DFT results

| Compound | Case | Theory | Remark | Etch product desorption energy [eV] |
|---|---|---|---|---|
| HfF4(100) | reaction Hf(CO)2* + 4 F* → Hf vacancy + HfF4(CO)2(g) at a top Hf atom (originally bonded to 6 F), 1.52 nm² cell | r²SCAN+rVV10 | not checked against measurements | 3.94 |
| amorphous HfO2 with 6.7 F per nm² | reaction Hf(CO)* + 4 F* → Hf vacancy + HfF4(CO)(g) at a top Hf atom (originally bonded to 5 F and 1 O), 1.19 nm² cell | rev-vdW-DF2//r²SCAN+rVV10 | not checked against measurements; a state may be metastable; one patch of a glass that a learned potential made; the surface is metastable, as it has a lower form | 3.32 |
| amorphous Al₂O₃ with 7.2 F/nm² | reaction AlCl* + 2 F* → Al vacancy + AlF2Cl(g) at a top Al atom (originally bonded to 2 O and 2 F), 1.11 nm² cell | r²SCAN+rVV10 | not checked against measurements; one patch of a glass that a learned potential made; the surface is metastable, as it has a lower form | 3.30 |
| α-AlF₃ (112̄0) surface | reaction Al(CH3)2* + F* → Al vacancy + AlF(CH3)2(g) at a top Al atom (originally bonded to 5 F), 1.39 nm² cell | RPBE//r²SCAN+rVV10 | not checked against measurements; a state may be metastable | 0.75 |
| fluorinated wurtzite ZnO(101̄0) with 11.9 F/nm² | reaction Zn(dmae)2* → Zn vacancy + Zn(dmae)2(g) (dmae = 2-dimethylaminoethoxide) at a top Zn atom (originally bonded to 4 F and 1 O), 1.34 nm² cell | rev-vdW-DF2//r²SCAN+rVV10 | not checked against measurements; the surface is metastable, as it has a lower form | 3.15 |
| fluorinated β-Ga₂O₃(010) with 11.6×10¹⁴ F/cm² | reaction Ga(SCH3)3* → Ga vacancy + Ga(SCH3)3(g) at a top Ga atom (originally bonded to 3 F and 2 O), 1.37 nm² cell | rev-vdW-DF2//r²SCAN+rVV10 | not checked against measurements; a state may be metastable; the surface is metastable, as it has a lower form | 4.46 |
| beta-ZrF₄ (1̄11) | reaction Zr(hfac)3* + F* → Zr vacancy + ZrF(hfac)3(g) at a top Zr atom (originally bonded to 6 F), 1.80 nm² cell | HSE06-D3(BJ)//r²SCAN+rVV10 | not checked against measurements; a state may be metastable | 1.88 |
| five-coordinate site of ScF₃(100) | reaction ScBr2* + F* → Sc vacancy + ScFBr2(g) at a top Sc atom (originally bonded to 5 F), 1.62 nm² cell | RPBE//r²SCAN+rVV10 | not checked against measurements; a state may be metastable; the vacancy's form may be peculiar to r2SCAN+rVV10 | 3.96 |
| MnCl₂(101̄4) surface | reaction Mn(CO)* + 2 Cl* → Mn vacancy + MnCl2(CO)(g) at a top Mn atom (originally bonded to 5 Cl), 1.58 nm² cell | HSE06-D3(BJ)//r²SCAN+rVV10 | not checked against measurements | 3.04 |
| fluorinated m-HfO₂(1̄11) with 18.3 F/nm² | reaction Hf(PMe3)2* + 4 F* → Hf vacancy + HfF4(PMe3)2(g) at a top Hf atom (originally bonded to already come out onto the surface, 6.3 Å from its site, and has 6 F), in a rebuilt form of the surface, 1.31 nm² cell | RPBE//r²SCAN+rVV10 | not checked against measurements; a state may be metastable; the surface has many rebuilt forms, and lower ones may exist; the surface is metastable, as it has a lower form | 0.97 |
| MgCl2(10-14) | reaction Mg(C2H5)2* → Mg vacancy + Mg(C2H5)2(g) at a top Mg atom (originally bonded to 5 Cl), 1.56 nm² cell | RPBE//r²SCAN+rVV10 | not checked against measurements | 0.75 |